DFT results

rev-vdW-DF2 on r²SCAN+rVV10 geometries gives the reaction Ge-Se + H2O → Ge-OH + H-Se of one molecule with one Ge-Se bond in glassy GeSe (single typical bond, r = 2.37 Å, nearest neighbors 2 Se + 2 Ge for the attacked Ge and 2 Ge for the leaving Se, θ(Ge–Se–Ge) = 107°) (remark: the same calculation in r2SCAN+rVV10 missed its lab check on reaction energies; a learned potential made the glass) a ΔrE relative to the infinitely separated molecule and glass, negative if exoergic of 1.00 eV.